We ran r2SCAN+U on Sr2YCu2CoO7 (Fmmm) and found that its electron density-of-states effective mass is 1.9 m0, its effective conduction band density of states (300 K) is 6.5e+19 cm⁻³, its energy difference from the first conduction band to the next with the same spin is 0.00 eV, its spin splitting between the conduction band edges is 0.02 eV, its hole effective mass is 0.61 m0 and its hole DOS effective mass is 2.7 m0.
When AgSe<sub>5</sub> (Cc, #9) is calculated with r2SCAN+rVV10, the volume is 28 Å³/atom.